First-principles data

compound  symmetry  functional  remark  ΔE<sub>f</sub> [eV/atom]
CsLaCdCl6  P312  MACE-MPA-0 (machine-learned potential)  -  -2.03
Ti<sub>2</sub>CoPtSi<sub>2</sub>  R3m  LAK  doubtful: it includes the strain energy of another functional's geometry  -0.38
ordered Cd<sub>0.75</sub>Zn<sub>0.25</sub>S<sub>0.5</sub>Te<sub>0.5</sub>  Pm  MACE-MPA-0 (machine-learned potential)  -  -0.55
MnFe<sub>3</sub>Ni<sub>3</sub>  R3m  SevenNet-0 (machine-learned potential)  -  -0.04
Ag<sub>2</sub>Cu<sub>4</sub>Au<sub>3</sub>Sn<sub>3</sub>  P3m1  GGA-PBEsol  -  0.03
Fe<sub>8</sub>Li<sub>3</sub>ZnGe<sub>4</sub>  I4/mmm  r²SCAN  doubtful: it relaxed to a cell whose proportions differ from the given one's by over 8%  0.17
ScTaCoSi<sub>2</sub>  C2/m  N12  -  -0.94
RbAgHgTe<sub>2</sub>  I-4m2  mBEEF  -  -0.54
YAu<sub>4</sub>Mg<sub>2</sub>  I4/mmm  r²SCAN  -  -0.74
Hf3TiC2O2  P-3m1  GGA-PBEsol  -  -1.80
GaB<sub>2</sub>NSb<sub>2</sub>  P3m1  GGA-PBEsol  -  0.17
Sc<sub>3</sub>Hf<sub>2</sub>TiIr<sub>6</sub>  Cmmm  r²SCAN  -  -1.04